an independent-particle absorption spectrum (r²SCAN, shifted to HSE06's gap) gives W₅Te₂Se₂S₆ (space group P-6, #174) a theoretical energy of the absorption threshold above the fundamental gap of 0.15 eV, a birefringence at 589 nm of 0.881 and a real part of the complex refractive index at 589 nm of 4.05.
r²SCAN, harmonic predicts that Ti4Ag9C3 (space group R-3m) has a lowest zone-centre optical mode frequency calculated with r2SCAN (negative if imaginary) of 23 cm⁻¹, a r2SCAN frequency of the highest-lying Γ phonon before the LO-TO correction of 708 cm⁻¹, a lowest cell-doubling phonon frequency (r2SCAN, negative if imaginary) of 12 cm⁻¹, a r2SCAN imaginary soft-mode frequency (most negative value, 0 if none) of 0 cm⁻¹, a max. phonon freq. (r2SCAN) of 743 cm⁻¹ and an average phonon frequency (r2SCAN) of 244 cm⁻¹.
r²SCAN predicts that LiIn₂Bi (space group P4/mmm, #123) has a magnetic moment per atom of 0.00 Bohr magnetons per atom.
r²SCAN predicts that Fe₅TiO₈ (space group R-3m, #166) has an elastic shear modulus of 61 GPa and a tensile modulus of 164 GPa.
r²SCAN gives K2IrVO6 (space group Fm-3m) a density of 6.13 g/cm³, an energy above the lowest-energy combination of other phases of 146 meV/atom, an E_coh of 4.81 eV atom⁻¹ and an electronic density of states at the Fermi level N(EF) of 0.31 per eV per atom.
r²SCANh predicts that BaAcGaTiO6 (space group F-43m) has an ion-clamped dielectric constant of 4.71, a lowest optical phonon frequency at Γ of 86 cm⁻¹ and an ω_max(Γ) with LO–TO splitting of 767 cm⁻¹.
r²SCAN+rVV10 predicts that GaSbSe3 (space group R3m) has a density of 5.39 g/cm³, an energy above the lowest-energy combination of other phases of 75 meV/atom and an E_coh of 3.20 eV atom⁻¹.
r²SCAN predicts that V5MoGeSi (space group Pmm2) has a V/N of 13.3 Å³/atom.
r²SCAN gives Zn₄Sn₃O₁₀ (space group Pmn2₁, #31) (temperature: 300) a four-phonon scattering fraction for heat-carrying modes at 300 K from the Boltzmann transport equation with r2SCAN of 6.9 % and a mean free path above which phonons carry half of the heat at 300 K (Boltzmann transport, r²SCAN) of 72.7 nm.
r²SCAN+rVV10 gives Ga₂OSe₂ (space group Cmc2₁, #36) a bulk modulus K of 27 GPa.
Boltzmann equation in the hybrid HSE06 predicts that Na₄NiPtO₄ (space group Pmmm, #47) (temperature: 300) has an average κL at 300 K (HSE06, BTE) of 15.92 W m-1 K-1, a smallest eigenvalue of the HSE06 κl tensor at 300 K of 3.93 W m-1 K-1, a lattice thermal conductivity anisotropy κ_max/κ_min at 300 K (HSE06) of 9.2, a mean phonon Γ/ω (HSE06, 300 K) of 1.6 % and a ratio of coherences' conductivity κC to total lattice thermal conductivity at 300 K (Boltzmann equation, HSE06) of 1.92 %.
r²SCAN gives ordered W₀.₇₅Mo₀.₂₅Os (space group Pmm2, #25) a bulk modulus K of 353 GPa.